Within r2SCAN meta-GGA, AgCuSb2 [P-3m1] (remark: doubtful) is found to have a resistivity times mean free path, ρλ (along c) of 12.43 10⁻¹⁶ Ω m².
trigonal VZr2CN2 [#156] (constrained to the HfZr2CN2 lattice) was studied in DFT (PBEsol), where its resistivity times mean free path, ρλ (along c) equals 18.94 10⁻¹⁶ Ω m².
Within DFT (PBEsol), hexagonal cobalt monotelluride (CoTe) [#194] is found to have a resistivity times mean free path, ρλ (along c) of 9.188 10⁻¹⁶ Ω m².
Within r2SCAN meta-GGA, NbGa3 [I4/mmm] (-1.5% biaxial strain in the (001) plane) is found to have a resistivity times mean free path, ρλ (along c) of 38.19 10⁻¹⁶ Ω m², an energy relative to the unstrained cell of 7.930 meV/atom and a mean in-plane stress, positive in tension of -5.622 GPa.
Within DFT (PBEsol), trigonal Pt2Ga3 [#164] ((0001) in-plane biaxial strain of +0.75%) is found to have a resistivity times mean free path, ρλ (along c) of 22.89 10⁻¹⁶ Ω m², an energy relative to the unstrained cell of 0.824 meV/atom and a mean in-plane stress, positive in tension of 1.268 GPa.
tetragonal CaNi2P2 [#139] was studied in r2SCAN meta-GGA, where its resistivity times mean free path, ρλ (along c) equals 10.12 10⁻¹⁶ Ω m².
Within r2SCAN meta-GGA, B2 IrAl [Pm-3m] (-1.5% biaxial strain in the (001) plane, other dimensions held) is found to have a resistivity times mean free path, ρλ (along c) of 20.18 10⁻¹⁶ Ω m², an energy relative to the unstrained cell of 11.62 meV/atom and a mean in-plane stress, positive in tension of -9.329 GPa.
Within r2SCAN meta-GGA, tetragonal ruthenium oxide (RuO2) [#136] is found to have a resistivity times mean free path, ρλ (along c) of 15.18 10⁻¹⁶ Ω m².
Within DFT (PBE), hcp elemental magnesium ((0001) in-plane biaxial strain of +1%) is found to have a resistivity times mean free path, ρλ (along c) of 8.964 10⁻¹⁶ Ω m², an energy relative to the unstrained cell of 1.009 meV/atom and a mean in-plane stress, positive in tension of 0.722 GPa.
tetragonal HfTi2N3 [#139] was studied in r2SCAN meta-GGA (remark: doubtful), where its resistivity times mean free path, ρλ (along c) equals 21.67 10⁻¹⁶ Ω m².
Within r2SCAN+D3(BJ)-ATM, tetragonal Al2N [#141] is found to have a resistivity times mean free path, ρλ (along c) of 22.52 10⁻¹⁶ Ω m².
Within DFT (PBEsol), rutile iridium(IV) oxide ((001) in-plane biaxial strain of -2.4%) is found to have a resistivity times mean free path, ρλ (along c) of 14.23 10⁻¹⁶ Ω m², an energy relative to the unstrained cell of 19.16 meV/atom and a mean in-plane stress, positive in tension of -12.78 GPa.
hexagonal SrAg5 [#191] was studied in r2SCAN meta-GGA, where its resistivity times mean free path, ρλ (along c) equals 8.007 10⁻¹⁶ Ω m².
trigonal TaMo2CN2 [#156] was studied in r2SCAN meta-GGA, where its resistivity times mean free path, ρλ (along c) equals 20.64 10⁻¹⁶ Ω m².
Within DFT (PBEsol), tetragonal CaGaO [#129] (constrained to the CaGaN lattice) is found to have a resistivity times mean free path, ρλ (along c) of 28.80 10⁻¹⁶ Ω m².
Within DFT (PBEsol), LuCdGe [P63/mmc] (on the lattice of LuAuGe) is found to have a resistivity times mean free path, ρλ (along c) of 10.61 10⁻¹⁶ Ω m².
Within DFT (PBEsol), rhombohedral CaGa2 [#166] is found to have a resistivity times mean free path, ρλ (along c) of 23.07 10⁻¹⁶ Ω m².
Within r2SCAN meta-GGA, rutile osmium(IV) oxide ((001) in-plane biaxial strain of +1%) is found to have a resistivity times mean free path, ρλ (along c) of 19.50 10⁻¹⁶ Ω m², an energy relative to the unstrained cell of 3.142 meV/atom and a mean in-plane stress, positive in tension of 4.728 GPa.
RhO2 [P42/mnm] was studied in DFT (PBEsol), where its resistivity times mean free path, ρλ (along c) equals 12.26 10⁻¹⁶ Ω m².
Within r2SCAN meta-GGA, rhombohedral barium silicide (BaSi2) [#166] is found to have a resistivity times mean free path, ρλ (along c) of 49.14 10⁻¹⁶ Ω m².
tetragonal HfVNbN3 [#107] (constrained to the HfTiNbN3 lattice) was studied in r2SCAN meta-GGA, where its resistivity times mean free path, ρλ (along c) equals 372.4 10⁻¹⁶ Ω m².
Within r2SCAN meta-GGA, CaSi2 [I41/amd] is found to have a resistivity times mean free path, ρλ (along c) of 33.13 10⁻¹⁶ Ω m² and an energy relative to the R-3m structure of 24.18 meV/atom.
CsCl-type ZrRu ((001) in-plane biaxial strain of -3%) was studied in r2SCAN meta-GGA, where its resistivity times mean free path, ρλ (along c) equals 16.21 10⁻¹⁶ Ω m², its energy relative to the unstrained cell equals 38.24 meV/atom and its mean in-plane stress, positive in tension equals -12.33 GPa.
Within DFT (PBEsol), hexagonal Au2InSn [#187] is found to have a resistivity times mean free path, ρλ (along c) of 14.41 10⁻¹⁶ Ω m², a Poisson's ratio (Hill average) of 0.386, a longitudinal speed of sound in a polycrystal of 3.203 km/s, a transverse speed of sound in a polycrystal of 1.379 km/s and an elastic Debye temperature of 165.4 K.
Within r2SCAN meta-GGA, LaLiSi3 [I4mm] (on the lattice of LaRhSi3) is found to have a resistivity times mean free path, ρλ (along c) of 58.63 10⁻¹⁶ Ω m².
Within optB86b-vdW, B2 CoAl [Pm-3m] (+2% uniaxial strain along [001]) is found to have a resistivity times mean free path, ρλ (along c) of 12.57 10⁻¹⁶ Ω m², an energy relative to the unstrained cell of 3.069 meV/atom and a uniaxial stress, positive in tension of 3.760 GPa.
CsCl-type MgPd [#221] (biaxially strained by +2% in the (001) plane, cell otherwise fixed) was studied in RPBE, where its resistivity times mean free path, ρλ (along c) equals 8.782 10⁻¹⁶ Ω m² and its mean in-plane stress, positive in tension equals 2.917 GPa.
Within DFT (PBEsol), rock-salt titanium(IV) carbide [#225] ((001) in-plane biaxial strain of -1.2%) is found to have a resistivity times mean free path, ρλ (along c) of 22.98 10⁻¹⁶ Ω m², an energy relative to the unstrained cell of 5.724 meV/atom and a mean in-plane stress, positive in tension of -7.978 GPa.
Within DFT (PBEsol), β-lithium aluminide [#227] (ε_[111] = +3%, uniaxial) is found to have a resistivity times mean free path, ρλ (along c) of 23.77 10⁻¹⁶ Ω m², an energy relative to the unstrained cell of 4.535 meV/atom and a uniaxial stress, positive in tension of 3.163 GPa.
trigonal Ni2Ga3 [#164] was studied in DFT (PBEsol), where its resistivity times mean free path, ρλ (along c) equals 17.48 10⁻¹⁶ Ω m².
Pt2Si3 [P-3m1] was studied in r2SCAN meta-GGA, where its resistivity times mean free path, ρλ (along c) equals 10.61 10⁻¹⁶ Ω m².
Within DFT (PBEsol), hexagonal rhenium diboride [#194] (external pressure of 16 GPa) is found to have a resistivity times mean free path, ρλ (along c) of 5.908 10⁻¹⁶ Ω m².